formula  space group  functional  elastic constant (C11) [GPa]  elastic constant (C12) [GPa]  elastic constant (C13) [GPa]  elastic constant (C22) [GPa]  elastic constant (C23) [GPa]  elastic constant (C33) [GPa]
NaAlI₄  No. 62  r2SCAN+rVV10  20.1  5.7  7.9  23.2  4.9  16.6